Calculated properties

Formula & Symmetry & Theory & Result \\
\hline
AgPt2Ca8 & Cm & DFT (r2SCAN) & first-neighbor distance r(Ca–Pt) 2.93 Å; first-neighbor distance r(Ca–Ag) 3.19 Å \\
Ga2Pd3Ba & P6/mmm & DFT (r2SCAN) & first-neighbor distance r(Pd–Ga) 2.59 Å; first-neighbor distance r(Ba–Ga) 3.36 Å \\